Calculated properties

## InCuSn in I4/mmm, keeping the AgCuSn lattice
DFT-PBE results
avg. NN distance rNN: 2.752 angstrom
⟨dNN⟩ (In site, 9-fold coordination): 2.864 angstrom

## SrSn2 in P6/mmm, on the lattice of SrGa2
SCAN results
remark: doubtful
mean Fermi speed: 6.711 10⁵ m/s

## BaCaHf2O6 in P4/mmm
DFT-PBE results
remark: doubtful: it includes the strain energy of another functional's geometry
ΔEf: -3.38 eV per atom

## PbSiC2 in P3m1
GW (G0W0 from PBE) results
theoretical smallest direct gap: 0.946 eV

## Bi2S3, sheet, uniaxial strain εxx = +3%, x ∥ shortest lattice vector
DFT-PBEsol results
theoretical smallest direct gap: 1.329 eV

## ordered Hg0.5Zn0.5S in P3m1
MACE-MPA-0 (machine-learned potential) results
lowest zone-centre optic mode frequency (negative when imaginary): 46.22 cm⁻¹

## ordered Hf0.5Zr0.5N in P-6m2, keeping the HfTiN2 lattice
DFT-PBE results
avg. NN distance rNN: 2.199 angstrom
⟨dNN⟩ (Zr site, 6-fold coordination): 2.215 angstrom

## MoSTe in R3m, +2% [1-100] uniaxial strain, lateral dimensions fixed
r²SCAN+D3(BJ) results
lowest zone-centre optic mode frequency (negative when imaginary): 163.7 cm⁻¹

## TaSn3Se8 in P2/m, (010) in-plane biaxial strain of +1%
PBE+D3(BJ) results
volume: 25.5 A^3/atom

## ordered GeSe1.5S0.5, sheet
DFT-PBE results
avg. NN distance rNN: 2.526 angstrom
distance between the outermost atomic planes: 3.059 angstrom
unit-cell edge length a: 7.158 angstrom
⟨dNN⟩ (Ge site, 6-fold coordination): 2.546 angstrom

## NbS2 in P-3m1, +3% biaxial strain in the (0001) plane, other dimensions held
PBE+D3(BJ) results
electronic density of states near the Fermi level (within about 0.2 eV): 0.661 states/eV per atom
mean Fermi speed: 4.168 10⁵ m/s
ΔE vs. the undeformed cell: 18.94 meV atom⁻¹
⟨σ∥⟩ (tension positive): 5.378 GPa

## β-GaN, under 3 GPa
optB88-vdW results
theoretical Eg: 1.68 eV
experiment: GaN (zincblende, F-43m) at ambient pressure: band gap 3.3 eV (extrapolated to 0 K)